DFT results

crystal & space group & functional & calculated G0W0+SOC direct band gap [eV] & calculated G₀W₀+SOC gap difference Eg(direct) − Eg(fundamental) [eV] \\
\hline
NaBaSb & P-62m & G0W0 from r2SCAN (with r2SCAN's spin-orbit coupling added) & 1.61 & 0.00 \\
PbF2 & P41212 & G0W0 from r2SCAN (with r2SCAN's spin-orbit coupling added) & 6.57 & 0.06 \\
TiPbSe₃ & Pnma, orthorhombic & G0W0 from r2SCAN (with r2SCAN's spin-orbit coupling added) & 0.75 & 0.00 \\
Ga₂TeSe₂ & Cc, monoclinic & G0W0 from r2SCAN (with r2SCAN's spin-orbit coupling added) & 1.53 & 0.00 \\
Rb2HgSnTe4 & I-42m & G0W0 from r2SCAN (with r2SCAN's spin-orbit coupling added) & 1.80 & 0.41 \\
AcAs & Fm-3m & G0W0 from r2SCAN (with r2SCAN's spin-orbit coupling added) & 0.51 & 0.15 \\
K₃SbTe₃Se & R3m, rhombohedral & G0W0 from r2SCAN (with r2SCAN's spin-orbit coupling added) & 1.75 & 0.00 \\
In₂Te₃ & P6₁, hexagonal & G0W0 from r2SCAN (with r2SCAN's spin-orbit coupling added) & 1.61 & 0.00 \\
LiBaAs & P-6m2 & G0W0 from r2SCAN (with r2SCAN's spin-orbit coupling added) & 1.41 & 0.00 \\
Li3LaAs2 & P-3m1 & G0W0 from r2SCAN (with r2SCAN's spin-orbit coupling added) & 1.43 & 0.61 \\
AsSe₂ & C2, monoclinic & G0W0 from r2SCAN (with r2SCAN's spin-orbit coupling added) & 1.83 & 0.12 \\
Zn₂TeSe & I-42d, tetragonal & G0W0 from r2SCAN (with r2SCAN's spin-orbit coupling added) & 2.38 & 0.00 \\
InAlTe2 & P3m1 & G0W0 from r2SCAN (with r2SCAN's spin-orbit coupling added) & 1.14 & 0.09 \\
TaAgS₃ & P3₁, trigonal & G0W0 from r2SCAN (with r2SCAN's spin-orbit coupling added) & 1.78 & 0.20 \\
SrCsSb & P4/nmm, tetragonal & G0W0 from r2SCAN (with r2SCAN's spin-orbit coupling added) & 2.42 & 0.00 \\
Al₃InN₄ & Cm, monoclinic & G0W0 from r2SCAN (with r2SCAN's spin-orbit coupling added) & 3.95 & 0.00 \\